Simulation summary

3C-silicon carbide, Gd_Si center, defect charge -1, conc. 1E20 cm-3, temp. 300 K, relaxation-time approx., w/o free-carrier scattering by r2SCAN + T-matrix and Boltzmann transport (remark: this method missed its lab check on dopants that give free carriers; the defect's scattering is probably a little low) → frequency up to which the spectral thermal conductivity integrates to 50% of κ_lat 5.6 THz, phonon mean-free-path threshold below which 50% of heat conduction occurs 100 nm